Simulation summary

Compound & Space group & Functional & Formation energy [eV/atom] \\
\hline
Ca3PtPd8 & R-3m & r2SCAN meta-GGA & -0.62 \\